{"compound": "Hf6CuAg5", "space_group": "Cmm2", "method": "r2SCAN+rVV10+SOC", "remark": "doubtful: it includes the strain energy of another functional's geometry", "alloy formation enthalpy from the P4/nmm parent compounds HfCu and HfAg [meV atom⁻¹]": 13.29}